Q: What does HSE06 hybrid DFT give for nickel on the zinc site in MgZnSe2 (P-4m2, #115) (ordered alloy)?
A: The distance from the Ni atom to its nearest neighbour, Se (charge 0) is 2.43 Å, the displacement of the Ni atom from the lattice site (charge 0) is 0.13 Å, the distance from the Ni atom to its nearest neighbour, Se (charge -1) is 2.43 Å and the displacement of the Ni atom from the lattice site (charge -1) is 0.07 Å.